Lu3Ni2Au intermetallic (P4/mmm) | LDA | calculated band gap Eg 0.00 eV
NbMo4Si (Amm2), -1% uniaxial strain along [001] | AM05 | mean density of states in a window of roughly ±0.2 eV centred on EF 0.825 states/eV per atom